DFT results

Task: estimate the PET-OMat-S (machine-learned potential) result for the neutral Co vacancy in BaCoLaMg$_{2}$ (space group No. 123) (30-atom host supercell, chemical potentials taken from the elemental phases).
Answer: formation energy 0.23 eV

Q: What does r²SCAN+D3(BJ) give for a neutral In vacancy (site 1 of 6) in In6AlP5Sb2 (space group P1) (28-atom cell, from the pure elements)?
A: The formation energy is 2.98 eV.

Q: What does PET-OMAD-S (machine-learned potential) give for the neutral Hf vacancy in AsHfPZr (space group No. 164) (32-atom host supercell, chemical potentials taken from the elemental phases)?
A: The formation energy is 3.36 eV.

Task: estimate the hybrid DFT (HSE06) result for the neutral Au vacancy (next to 2 Ag, 2 Au and 8 Pd) in AgAu$_{2}$Pd$_{4}$ (space group No. 1) (28-atom host supercell, chemical potentials taken from the elemental phases) (remark: doubtful: it includes the strain energy of another functional's geometry).
Answer: formation energy 1.57 eV

Task: estimate the DFT (r2SCAN) result for neutral C in an interstitial position in CoV$_{5}$ (space group No. 65) (36-atom host supercell, Co-rich regime).
Answer: formation energy -0.83 eV

Task: estimate the DFT-PBEsol result for neutral Al on the Ca site (20-fold site) in Al$_{2}$Ca$_{3}$Pt$_{7}$ (space group No. 12) (36-atom host supercell, chemical potentials taken from the elemental phases).
Answer: formation energy 2.22 eV

Task: estimate the r²SCAN+SOC result for a neutral Cu-on-Bi antisite in Pd9CuBi2 (space group P4/mmm) (24-atom cell, from the pure elements) (remark: doubtful: it includes the strain energy of another functional's geometry).
Answer: formation energy 1.00 eV

Task: estimate the rVV10 result for neutral Li in an interstitial position in I$_{6}$NbV (space group No. 162) (24-atom host supercell, chemical potentials taken from the elemental phases) (remark: doubtful: the cell isn't fully relaxed).
Answer: formation energy -1.56 eV